Simulation summary

monoclinic ZrHfS2Se2 [Cm] | rVV10 | mean atomic volume 24 Å³/atom
orthorhombic NbTa3Sr4O14 [Amm2] | SevenNet-l3i5 (machine-learned potential) | mean atomic volume 14 Å³/atom